PBEsol run on tetragonal MgNiGa (I4mm, tetragonal) finished: lowest optical-branch frequency at the BZ center (negative for an imaginary mode) = 174.0 1/cm
PBEsol run on tetragonal LiAlS₂ (I4̄2d, tetragonal) finished: lowest optical-branch frequency at the BZ center (negative for an imaginary mode) = 126.2 1/cm, ε∞ (isotropic average) = 4.400, static refractive index n(0) averaged over directions = 2.098, birefringence n∥ − n⊥ relative to the optic axis = 0.039
MACE-MPA-0 (machine-learned potential) run on monoclinic Cs₂CaCd₂S₄ (C2/m, monoclinic) finished: lowest optical-branch frequency at the BZ center (negative for an imaginary mode) = 38.50 1/cm
PET-MAD-S 1.6 (machine-learned potential) run on orthorhombic ordered MoSi₀.₅Ge₁.₅ (Amm2, orthorhombic) finished: lowest optical-branch frequency at the BZ center (negative for an imaginary mode) = 158.1 1/cm
B3LYP run on rhombohedral FrFeF₆ (R3̄m, rhombohedral) finished: lowest optical-branch frequency at the BZ center (negative for an imaginary mode) = 14.26 1/cm
r2SCAN+D3(BJ)-ATM run on cubic Ba₂GaTaO₆ (Fm3̄m, cubic), with the lattice vectors of Ba₂InTaO₆ finished: lowest optical-branch frequency at the BZ center (negative for an imaginary mode) = 76.53 1/cm, ε∞ (isotropic average) = 4.559, static refractive index n(0) averaged over directions = 2.135, birefringence n∥ − n⊥ relative to the optic axis = 0.000
SevenNet-0 (machine-learned potential) run on tetragonal LuSbSe (I4/mmm, tetragonal), with the lattice vectors of ScSbSe finished: lowest optical-branch frequency at the BZ center (negative for an imaginary mode) = 41.42 1/cm
vdW-DF2 run on AlTe (R-3m) finished: lowest optical-branch frequency at the BZ center (negative for an imaginary mode) = 49.55 1/cm
HISS run on orthorhombic Mo₂Pb₃Sb (Fmm2, orthorhombic) finished: lowest optical-branch frequency at the BZ center (negative for an imaginary mode) = 75.71 1/cm
r2SCAN+rVV10 run on trigonal In₂ZrF₆ (P3̄m1, trigonal), -2.4% (0001) biaxial strain finished: lowest optical-branch frequency at the BZ center (negative for an imaginary mode) = -31.29 1/cm
HSE06 run on cubic LiLuNiSn (F4̄3m, cubic), +1% (001) biaxial strain finished: lowest optical-branch frequency at the BZ center (negative for an imaginary mode) = 140.7 1/cm
PBEsol run on tetragonal BaIr₂Sb₂ (I4/mmm, tetragonal) finished: lowest optical-branch frequency at the BZ center (negative for an imaginary mode) = 72.84 1/cm